Calculated properties

| Compound | Symmetry | Case | Theory | Result |
|---|---|---|---|---|
| α-quartz silica | P3221 | -1% uniaxial strain parallel to [0001] | WC | energy relative to the unstrained cell 0.469 meV/atom; uniaxial stress, positive in tension -0.924 GPa |
| HfSnSe4 | P-3m1 | +1.6% biaxial strain in the (0001) plane, other dimensions held | MACE-MPA-0+D3(BJ) (machine-learned potential) | energy relative to the unstrained cell 4.982 meV/atom; mean in-plane stress, positive in tension 1.904 GPa |
| Fe3GeS4O | P-6m2 | biaxially strained by +1.2% in the (0001) plane | MACE-MPA-0 (machine-learned potential) | energy relative to the unstrained cell 2.098 meV/atom; mean in-plane stress, positive in tension 1.564 GPa |
| YCo4Ni | P-6m2 | strained +2.25% in shear between [11-20] and [0001] | SevenNet-0 (machine-learned potential) | energy relative to the unstrained cell 1.209 meV/atom; shear stress 1.242 GPa |
| GaAlN2 | P3m1 | under uniaxial strain of +1.5% in the [0001] direction, other dimensions fixed | PET-OMat-S (machine-learned potential) | energy relative to the unstrained cell 2.789 meV/atom; uniaxial stress, positive in tension 5.343 GPa |
| InAl2N3 | P63mc | strained +1.12% in shear between [1-100] and [0001] | DFT-PBE | energy relative to the unstrained cell 0.349 meV/atom; shear stress 0.803 GPa |
| TiSiC2 | P3m1 | +4.5% uniaxial strain along [1-100], other dimensions held | PET-OMAD-S (machine-learned potential) | energy relative to the unstrained cell 22.23 meV/atom; uniaxial stress, positive in tension 13.23 GPa |
| GeBi2Te4 | R3m | biaxially strained by +3% in the (0001) plane | DFT (LDA) | energy relative to the unstrained cell 12.09 meV/atom; mean in-plane stress, positive in tension 2.048 GPa |